Simulation summary

Crystal	Symmetry	Functional	Longitudinal acoustic velocity (polycrystalline average) [km/s]	Transverse acoustic velocity v_T in polycrystalline form [km/s]	Elastic-constant Debye temperature T_D [K]
NaH	Fm-3m	PW91	5.880	3.695	501.9
Cd6Te5S	P31m	DFT-PBEsol	3.309	1.565	164.3
Sc4PdPt3Sb4	P-43m	DFT-r2SCAN	4.725	2.562	306.8
In2Ga4As3N3	Cm	PET-OMat-S (machine-learned potential)	4.882	2.675	335.3